Simulation summary

When Ru in an interstitial position in α-Al2O3 in R-3c (charge +3, spin 1/2, about C1 symmetry, nucleus: Ru with 6 O at 1.93 to 2.07 Å and 1 Al at 2.26 Å, part of the defect and with the most spin) is calculated with PBEsol on HSE06 geometries (remark: transition-metal guests' couplings missed their lab check; the orbital term is left out, and may be large), the isotropic ¹⁰¹Ru hyperfine coupling a is 51.4 MHz and the axial ¹⁰¹Ru hyperfine coupling b (A∥ = a + 2b) is 31.2 MHz. We ran rev-vdW-DF2 on MoO2Cl2 on the CH3-modified Mo3Si(110) slab (silicon termination, initial CH3 surface density 7.4 per nm²) (cell cross-section 1.35 nm^2) (remark: the surface itself rearranges; the layer rearranges into a higher form than its reference, and a lower one may exist; the layer has a lower arrangement that the search missed) and found that its longest Mo-O bond length within the adsorbate is 2.18 Å. When a Ge dangling bond (backed by three Ge) near the interface of GeO2 on Ge(110) (0.8 Å into the Ge from interface 2, total charge 0, reaction: Ge• + H2 → Ge-H + H) is calculated with LC-ωPBE (remark: one path at one site in one model; the released atom ends up bonded, not free; not checked against measurements), the energy of the initial state relative to the neutral dangling bond alone and H2 in the gas is 0.29 eV, the energy of the transition state relative to the neutral dangling bond alone and H2 in the gas is 1.46 eV and the energy of the final state relative to the neutral dangling bond alone and H2 in the gas is 0.49 eV. When H_i near the Al2O3/Al0.25Ga0.75N(0001) interface (4.6 Å into amorphous Al2O3 from interface 2, N face (000-1) of Al0.25Ga0.75N against Al2O3, bonded to 1 O at charge +1 and to 1 Al at charge -1) is calculated with TASK (remark: one site in one model; one charge is only metastable; its depth differs with its charge; the same calculation in HSE06 missed its lab check), the transition level above valence band of Al0.25Ga0.75N (+1/0) is 4.47 eV. When the aqueous cleavage of the Si-H bond of SiH2(SiH3)-H (a cluster model of silicon) by water (helped by H3PO4) (3 further explicit waters, etchant at 1 mol/L, direct path with no adduct) is calculated with ωB97M-V/C-PCM//B3LYP-D4 (remark: this method missed its lab check; the change with temperature is unreliable), the log10 of the Eyring rate per bond in s⁻¹ (80 °C, 1 mol/L of etchant) is -10.4 and the log10 of the Eyring rate per bond in s⁻¹ (160 °C, 1 mol/L of etchant) is -7.8. When Ti at the Si position neighboring a N vacancy in β-Si3N4 (N site with 3 Si ligands, mean bond length 1.73 Å, net spin moment 0 μB when the charge is +3 and 1 μB when it is +2, metastable geometry at charge +3) is calculated with HISS (remark: one charge is never the lowest (negative U); such values missed their lab check), the emission width at 0 K (electron capture at charge +3) is 0.43 eV. When Zr on Y's site next to a vacancy of Y in cubic Y2O3 in Ia-3 (charge -1, spin 1/2, on the Y site with 6 O at a mean 2.28 Å and the Y site with 6 O at a mean 2.28 Å, about C1 symmetry, nucleus: Zr with 6 O at 1.98 to 2.28 Å, part of the defect, 5.71 Å from the atom with the most spin) is calculated with DD-PBE0 on HSE06 geometries (remark: this charge is never the stable one; the isotropic part is numerically unsure by about 3 MHz; the isotropic part lacks core polarization), the isotropic ⁹¹Zr hyperfine coupling a is 0.01 MHz. We ran r²SCAN+rVV10//rev-vdW-DF2 on CH2CCH2 adsorbed at 1.9 Cl nm⁻² precoverage on the Ni-terminated δ-Ni2Si(100) surface (axes b<a<c) (cell cross-section 1.05 nm^2) (remark: the same calculation in rev-vdW-DF2 missed its lab check on clean surfaces; the layer rearranges into a higher form than its reference, and a lower one may exist) and found that its adsorption energy (negative if bound) is -1.68 eV and its change in adsorption energy from the clean surface (positive if weaker) is 0.29 eV. We ran LAK on r²SCAN geometries on an O atom (bonded to 3 In and 1 Zn at 2.02 to 2.20 Å) in amorphous In-Zn-O with In:Zn = 5:1 (pristine structure from quench run 4) (remark: such values missed their lab check; a learned potential made the glass) and found that its quadrupole coupling C_Q of ¹⁷O is 2.33 MHz. We ran optB88-vdW//rev-vdW-DF2 on the reaction Ir(acac)(CO)2* → Ir(acac)(CO)* + CO* on Ir(111) precovered with 2.5 acac per nm² (1.61 nm² cell, acac: acetylacetonate) (remark: the same calculation in rev-vdW-DF2 missed its lab check on clean surfaces' barriers) and found that its activation barrier from the adsorbed reactant is 0.21 eV, its energy of the transition state relative to the gas-phase reactant is -1.47 eV and its energy of the transition state less that on the clean surface, both relative to the gas is 1.08 eV. We ran DFT (r2SCAN) on an O atom (neighbours Zn at 1.92 Å (which has 3 O), In at 2.21 Å (6 O), In at 2.22 Å (5 O), In at 2.48 Å (4 O); 2.47 Å from the defect) at an O vacancy holding one H (charge +1; as H on metal; the missing O was bonded to 1 In and 2 Zn; nearest metals Zn at 1.8 Å, In at 2.1 Å, Zn at 2.4 Å, Zn at 3.4 Å and Zn at 3.5 Å) in amorphous In-Zn-O with In:Zn = 1:1 (remark: not checked against measurements; a learned potential made the glass; the structure isn't a minimum in HSE06; without the cell's charged background, about 0.2 eV higher per unit of positive charge; with the core hole its sign may differ) and found that its initial-state O 1s binding-energy shift (relative to its element's mean in the defect-free film) is 0.23 eV and its initial-state O 1s binding-energy shift (relative to the same atom without the defect) is 0.59 eV. When the recoil ejection of HfS from the surface of rearranged form of bare monoclinic HfO2(001), then modified (O replaced by S: 8.5 per nm²) (kick along the outward normal to the group HfS as a whole with ligands that it shared with its neighbours, which has 2 Hf-O, 3 Hf-S and 1 S-Hf bonds to the surface and whose Hf lies 1.38 Å below the highest atom, 1.06 nm² cell at 0 K, one trajectory after a recoil of 15.58 eV, the departing fragment being the kicked atoms with any ligands that hung on them, less any that have broken away) is calculated with r²SCAN molecular dynamics, the force pulling the departing fragment back (at 14.91 fs) is 5.28 eV/Å, the force pulling the departing fragment back (at 30.39 fs) is 3.97 eV/Å, the force pulling the departing fragment back (at 47 fs) is 2.86 eV/Å, the force pulling the departing fragment back (at 61.85 fs) is 2.88 eV/Å, the force pulling the departing fragment back (at 82.85 fs) is 3.28 eV/Å and the force pulling the departing fragment back (at 103.84 fs) is 2.53 eV/Å.